First-principles data

Q: What does r²SCAN give for O6 Sc2 Sn1 Zn1 (R3) (+1% uniaxial strain along [0001])?
A: The elastic strain energy is 0.685 meV/atom and the uniaxial stress σ (positive in tension) is 1.900 GPa.